Computed values

Ba2ScRuO6 in Fm-3m by DFT-HSE06 (remark: not the ground state) -> lowest optical-branch frequency at the BZ center (negative for an imaginary mode) 119.8 cm⁻¹
TaNb3W2Mo2 in I4mm by DFT-HSE06 -> bulk modulus 247 GPa
RbMgTlF4 in I4mm by DFT-r2SCAN -> atomic volume 16 Å^3/atom
MgRhCuGa in Pmmm by mBEEF -> atomic volume 14 Å^3/atom
LaCaSi4 in I-4m2 by DFT (LDA) -> atomic volume 20 Å^3/atom
LaZrNi4Ga2 in P-6m2 by DFT-r2SCAN -> density of states within about 0.2 eV of the Fermi energy 0.708 states/eV per atom
ZrRu2Si in Fm-3m, uniaxially strained by -3% along [001] by evGW0@r2SCAN -> calculated direct band gap 0.765 eV
Ba2PtSe in P4/mmm by WC -> calculated band-gap energy 1.3 eV